{"formula": "Ca2ZnTe2S", "sg": "Immm", "xc": "DFT-LDA", "mean electron effective mass [electron masses]": 0.71}
{"formula": "Nb2WC3", "sg": "No. 8", "xc": "PET-MAD-S 1.6 (machine-learned potential)", "formation energy [eV per atom]": -0.33}